Computed values

- (100) surface of Si<sub>0.5</sub>Ge<sub>0.5</sub> in the 2×1 reconstruction with one H at each end of every dimer, etch step (*GeH)(*Si)2SiH + F2(g) → (*GeH)(*Si)SiHF + *SiF (F2 breaking the Si-Si back bond), silicon atom with starting bonds of 1.49 Å to hydrogen, 2.35 and 2.36 Å to silicon and 2.46 Å to germanium, losing the 2.36 Å bond, 1.22 nm² simulation cell: r2SCAN+rVV10 (remark: one random arrangement of the alloy) shift in the out-of-plane dipole per cell relative to the pre-step surface (positive toward vacuum, after reaction and loss of any volatile product) -0.17 e Å